First-principles data

r²SCAN ΔSCF on r²SCAN+rVV10 geometries run on amorphous SiO2 with a surface OH density of 4.1 nm⁻², N atom (in a molecule with no bond to the surface; bonded to N and C; accepting an H bond from O) of intact adsorbed benzotriazole, coverage 0.69 per nm² (remark: not checked against measurements; one small patch, and a learned potential made the glass; the surface is metastable, as it has a lower form) finished: core-level N 1s binding-energy shift (relative to N bonded to N and C in gaseous benzotriazole) = 0.30 eV, initial-state part of the N 1s shift (relative to N bonded to N and C in gaseous benzotriazole) = 1.17 eV, final-state (screening) part of the N 1s shift (relative to N bonded to N and C in gaseous benzotriazole) = -0.87 eV
r²SCAN ΔSCF on r²SCAN+rVV10 geometries run on (0001) face of beta-Si3N4 bearing 6.0 NH2 and 6.0 NH species per square nanometre, N atom (in C3H12HfN3; bonded to 2 C and Hf) of the adsorbed product of the step N-Hf(NH2)(NEtMe)2* + NH3 → N-Hf(NH2)2(NEtMe)* + HNEtMe (earlier: Hf(NEtMe)4 binds at N-H and loses NEtMe as HNEtMe, then NH3 replaces the grafted group's NEtMe with NH2, releasing HNEtMe), coverage 0.67 per nm² (remark: not checked against measurements; the product may have lower forms) finished: XPS chemical shift of N 1s referenced to N bonded to 2 C and one Hf in TEMAHf vapor = -1.33 eV, N 1s BE shift due to initial-state effects, relative to N coordinated by 2 C and Hf in gas-phase TEMAH = -0.62 eV, final-state term ΔE_final of the N 1s binding-energy shift from N with 2 C and one Hf as nearest neighbours in Hf(NEtMe)4 vapour = -0.71 eV